Computed values

| Formula | Symmetry | Case | Theory | Remark | Result | measured |
|---|---|---|---|---|---|---|
| Ag₂Br₃ | R-3c | - | GFN1-xTB (tight binding) | - | density of states within about 0.2 eV of the Fermi level 1.139 states/eV per atom | - |
| O₆Ti₃V | R3 | - | PBEsol | - | largest spin moment on one atom 1.284 μB | - |
| Sn7C | Amm2 | - | PBE+SOC | - | density of states within about 0.2 eV of the Fermi level 0.275 states/eV per atom | - |
| NbSe₂SnTe₂ | P2/m | - | PBE+D3(BJ) | - | density of states within about 0.2 eV of the Fermi level 0.433 states/eV per atom | - |
| AlIn₃P₄ | P-43m | - | PBE | - | volume 25.0 Å³ per atom | - |
| Mn₂Te₃Zn | P-3m1 | -1.5% uniaxial strain parallel to [0001] | MACE-MPA-0 (machine-learned potential) | - | energy relative to the unstrained cell 0.942 meV/atom; uniaxial stress, positive in tension -0.827 GPa | - |
| Ag₂CsI₃ | Cmcm | - | SevenNet-0 (machine-learned potential) | without LO-TO splitting | highest zone-center phonon frequency 118 cm⁻¹ | - |
| Al₃InN₄ | Cm | - | PBE+D3(BJ) | - | calculated band gap 2.27 eV | - |
| BiNa | P4/mmm | at p = 1 GPa | PBEsol | - | change in volume -2.932 % | - |
| In2SeS | - | sheet, +4.8% uniaxial strain along a shortest lattice vector | PBE | doubtful | electron affinity 4.81 eV | - |
| AsGa₂Sb | P-4m2 | at p = 2 GPa | PBE | - | density of states within about 0.2 eV of the Fermi level 0.384 states/eV per atom | - |
| rutile tungsten(IV) oxide | P4₂/mnm | - | PBEsol | - | density 10.95 g/cm³; mean distance to the nearest neighbour 1.962 Å; lattice constant a 4.951 Å; lattice constant c 2.670 Å; mean distance from the W site to its 6 nearest neighbours 2.012 Å | WO2 (monoclinic, P21/c): density = 10.8 g/cm³ (298 K) |
| MoNbSe₄ | P-6m2 | - | PBE+D3(BJ) | - | formation energy -0.75 eV per atom | - |
| AlIn₃N₄ | R-3m | - | r2SCAN+rVV10 | - | volume 11.4 Å³ per atom | - |
| TaZr2CN2 | P3m1 | at 6 GPa | PBE | - | volume 11.6 Å³ per atom | - |
| CdGeO₄Zn | Imma | - | HSE06@PBE | - | calculated smallest direct gap 2.521 eV | - |
| Ca2CrSbO5 | Ima2 | - | PBE+U | - | net magnetic moment 0.00 μB per atom | - |
| As₃Ga₂In₄P₃ | Cm | -2.25% uniaxial strain parallel to [001] | PBEsol | - | energy relative to the unstrained cell 3.791 meV/atom; uniaxial stress, positive in tension -2.152 GPa | - |
| GaAlS3 | Imma | - | optB88-vdW | - | volume 18.6 Å³ per atom | - |
| Chevrel-phase LiMo₆Se₈ | - | +2% uniaxial strain parallel to [1-100] | PBEsol | - | lattice constant c 11.29 Å; density 6.793 g/cm³; mean distance to the nearest neighbour 2.522 Å; mean transverse strain -0.691 % | - |
| Cs₂I₆PbSn | P4/m | - | PET-OMat-S (machine-learned potential) | - | shear modulus (Hill average) 6.13 GPa; Young's modulus (Hill average) 16.18 GPa; elastic constant C11 19.42 GPa; elastic constant C12 12.85 GPa; elastic constant C13 9.38 GPa; elastic constant C33 35.41 GPa | - |
| HfO₆Sr₂Ti | Pmm2 | - | PBE | doubtful: it includes the strain energy of another functional's geometry | formation energy -3.26 eV per atom | - |
| InN₂Y | R-3m | - | PET-OMAD-S (machine-learned potential) | - | shear modulus (Hill average) 83.88 GPa; Young's modulus (Hill average) 215.4 GPa; elastic constant C11 317.3 GPa; elastic constant C12 112.9 GPa; elastic constant C13 91.65 GPa; elastic constant C33 277.2 GPa | - |
| MnO₆Sr₂Ti | P4/mmm | - | LDA | not the ground state | bulk modulus 204 GPa | - |